crystal	space group	system	theory	remark	substitution energy [eV]
ThSbTe	P4/nmm	Ba substituting for Th, 1 in 8	r²SCAN	-	-0.93
trigonal Mo$_{4}$S$_{3}$Se$_{5}$	P3m1, #156	substitutional Sc on the Mo site (site 2 of 4), site fraction 1/12	GGA-PBEsol	doubtful: it includes the strain energy of another functional's geometry	-0.07
MgZnO2	R-3m	F substituting for O, 1 in 14	SevenNet-l3i5 (machine-learned potential)	-	0.50
rhombohedral ScInGa$_{2}$O$_{6}$ (scandium indium gallium oxide)	R3, #146	substitutional Zn on the In site, site fraction 1/4	GGA-PBEsol	-	2.25
rhombohedral Ge$_{4}$Si	R-3m, #166	substitutional P on the Si site, site fraction 1/14	r²SCAN	doubtful	0.61
tetragonal W-Co-Al compound W$_{2}$CoAl$_{5}$	P4/mmm, #123	substitutional Cd on the Al site (next to 8 Al and 4 W), site fraction 1/20	LDA	doubtful: it includes the strain energy of another functional's geometry	1.30
LiPF6	R-3	Ge substituting for P, under +3% of biaxial strain in the (0001) plane (on the ordered crystal's own axes), 1 in 4	GGA-PBE	-	4.12
hcp iridium	P6$_{3}$/mmc, #194	Pt at a substitutional site, site fraction 1/36	GGA-PBEsol	-	0.31
TaNbO5	Pmc21	N substituting for O (next to 1 Nb and 2 Ta), 1 in 20	LDA	doubtful: it includes the strain energy of another functional's geometry	4.23
trigonal In$_{3}$NP$_{2}$	P3m1, #156	substitutional S on the N site, site fraction 1/4	r²SCAN	doubtful	-2.52
trigonal C$_{2}$SiTi	P3m1, #156	substitutional Bi on the Ti site (site 3 of 3), site fraction 1/9	LDA	doubtful: it includes the strain energy of another functional's geometry	4.08
Si3GeC4	P-43m	Sb substituting for Ge, 1 in 4	GGA-PBE	doubtful	3.06
FeB-type titanium monosilicide	Pnma, #62	substitutional Ni on the Ti site, site fraction 1/16	PET-OMat-S (machine-learned potential)	-	2.08
monoclinic MgZn$_{2}$O$_{3}$ (magnesium zinc oxide)	Cm, #8	substitutional Li on the Zn site (site 1 of 4), site fraction 1/12	PET-OMat-S (machine-learned potential)	-	0.21
orthorhombic LiC (lithium carbide)	Immm, #71	substitutional Ga on the C site, site fraction 1/16	GGA-PBEsol	doubtful	3.38
trigonal ScAlN$_{2}$ (scandium aluminum nitride)	P-3m1, #164	substitutional Sn on the Sc site (site 1 of 2), site fraction 1/12	GGA-PBE	-	5.29
GaAl5As6	Pmm2	Sn substituting for As (site 2 of 4), 1 in 12	PET-OMAD-S (machine-learned potential)	-	1.80
W2MoGe2Si4	Cm	Sb substituting for Ge (next to 1 Mo, 5 Si and 4 W), 1 in 6	GGA-PBE	-	1.58
monoclinic NbS$_{4}$Se$_{2}$W$_{2}$	Cm, #8	substitutional Br on the S site (site 3 of 4), site fraction 1/12	r²SCAN+D3(BJ)	-	0.48
tetragonal silicon dioxide	I-4, #82	substitutional B on the Si site, site fraction 1/12	PET-OMat-S (machine-learned potential)	-	3.46
hexagonal molybdenum ditelluride	-	substitutional I on the Te site, site fraction 1/16	revTPSS	doubtful: it includes the strain energy of another functional's geometry	1.01
trigonal InGaSe$_{2}$ (indium gallium selenide)	P3m1, #156	substitutional Al on the Ga site (site 2 of 2), site fraction 1/8	PET-OMat-S+D3(BJ) (machine-learned potential)	-	-0.23
monoclinic Sc$_{3}$InN$_{4}$ (scandium indium nitride)	C2/m, #12	substitutional Al on the In site, site fraction 1/6	GGA-PBE	-	-2.45
hexagonal GaInO$_{3}$	P6$_{3}$/mmc, #194	substitutional Sn on the In site, site fraction 1/6	MACE-MPA-0 (machine-learned potential)	-	0.15